Formula; Symmetry; Theory; Result
C12H10Cu2N4O8; P21/c; r2SCAN+rVV10; "closest C–H contact distance 1.08 angstrom; closest C–O contact distance 1.23 angstrom; closest C–N contact distance 1.32 angstrom; closest Cu–O contact distance 1.93 angstrom"
CsTiGeI6; C2; r2SCAN+U+rVV10; "closest Ti–I contact distance 2.82 angstrom; closest Ge–I contact distance 2.94 angstrom; closest Cs–I contact distance 3.77 angstrom"
CaNiAl2; Cmcm; r2SCAN; "closest Ni–Al contact distance 2.45 angstrom; closest Ca–Ni contact distance 2.83 angstrom"
K3NpSe4; P2/c; r2SCAN+rVV10; "closest Np–Se contact distance 2.70 angstrom; closest K–Se contact distance 3.15 angstrom"